First-principles data

crystal, symmetry, system, observed, theory, remark, result
SrY2P, R-3m, -, -, HSE, -, density of states within about 0.2 eV of the Fermi energy 0.844 states/eV per atom; average electron speed at the Fermi level 2.906 10⁵ m/s
SrCaAuZn, Amm2, -, -, r2SCAN+SOC, -, volume 27.8 Å³/atom
Cs2VI3F, Immm, +2% [010] uniaxial strain, -, HSE, -, magnetic moment per atom 0.43 μ_B/atom
NbPt2S3Se3, Cm, -, -, rVV10, without LO-TO splitting, highest optical phonon frequency at Γ 378 cm^-1
CaMnF6, R-3m, in the SrMnF6 lattice, -, N12, -, calculated band gap 2.11 eV
InAl4P5, I-4, -, -, GGA-PBEsol, -, volume 21.3 Å³/atom
HgCd3Te4, Pmm2, -, "Cd0.75Hg0.25Te (alloy, F-43m): optical gap = 1.15 eV (film, electrodeposited as x = 0.72, annealed at 300 C with Hg loss, optical absorption)", HSE, -, calculated E_g^dir 1.074 eV
Heusler FeCo2Ga, -, -1.5% [111] uniaxial strain, "unstrained FeCo2Ga (Fm-3m): saturation moment per atom = 1.3 μB (low temperature compared to Tc, SQUID magnetometry)", SCAN+rVV10, -, magnetic moment per atom 1.26 μ_B/atom
tetragonal SiS2, I-42d, +1.6% biaxial strain in the (001) plane, -, r²SCAN, -, calculated band gap 3.65 eV
GaAl2PAs2, I-4m2, -, -, GFN1-xTB (tight binding), -, lowest zone-centre optic mode frequency (negative when imaginary) 64.19 cm^-1
FeRh3Al2, P4/mmm, -1.5% uniaxial strain along [100], -, r²SCAN, -, cell parameter along the c axis 9.045 angstrom; density 8.780 g cm⁻³; average nearest-neighbor distance 2.568 angstrom; minimum first-shell coordination distance d_min of Fe 2.598 angstrom; longest Fe–neighbour distance in the first coordination sphere 2.598 angstrom; average transverse strain 0.474 %
Ti3Bi, Pm-3n, -, -, PET-OMAD-S (machine-learned potential), -, v_L (polycrystal) 4.237 km/s; polycrystalline transverse sound velocity 1.845 km/s; θ_D from the mean sound velocity 237.1 K
L12 TiCo3, Pm-3m, "(111) biaxial strain, ε_∥ = -3.6%, ε_⊥ = 0", -, PBEsol+DMFT, -, largest long-lived d-shell local moment in the paramagnetic state 0.279 Bohr magnetons; max. d-shell μ_inst 1.450 Bohr magnetons; quasiparticle mass enhancement 1.542
AlIn2GaO4F4, Cm, -, -, GGA-PBEsol, -, highest phonon frequency at q = 0 for the cell used in the calculation 739.9 cm^-1
RuN2, Pnnm, -, -, r²SCAN, -, density of states within about 0.2 eV of the Fermi energy 0.344 states/eV per atom
silicon phosphide (SiP), I4mm, -, -, r2SCAN+rVV10, -, "density of states within about 0.2 eV of the Fermi energy 0.179 states/eV per atom; average electron speed at the Fermi level 15.54 10⁵ m/s; ħω_p (directional average) 8.370 eV; ω_p (basal plane) 9.981 eV; bare c-axis plasma frequency ω_p,c 3.310 eV; bulk resistivity × MFP, directional mean 10.81 10⁻¹⁶ Ω m²"
CaRhNiSi2, I-4m2, -, -, HSEsol, -, lowest zone-centre optic mode frequency (negative when imaginary) 179.4 cm^-1
BiP3S6, P21/m, -, -, r2SCAN+D3(BJ), -, electron band mass 0.38 mₑ
SeO2, P42/mbc, +2.25% shear strain between [110] and [001], -, SevenNet-0+D3(BJ) (machine-learned potential), -, energy difference ΔE with respect to the unstrained lattice -0.528 meV per atom; shear stress 0.076 GPa
LaGe2NbO8, I-4, -, -, CAM-B3LYP, -, calculated band gap 7.40 eV
Ta3CN2, Ima2, -, -, r²SCAN, -, electron-phonon mass enhancement parameter λ 0.325; 300 K electron mean free path 8.946 nm
Pd3O8, R-3, in the Ni3O8 lattice, -, SevenNet-l3i5 (machine-learned potential), -, lowest zone-centre optic mode frequency (negative when imaginary) 129.3 cm^-1
TiHfZn4, F-43m, -, -, r²SCAN, -, volume 15.5 Å³/atom
Al6GaSb3As4, R3m, -, -, optB88-vdW, doubtful: it includes the strain energy of another functional's geometry, E_f -0.39 eV/atom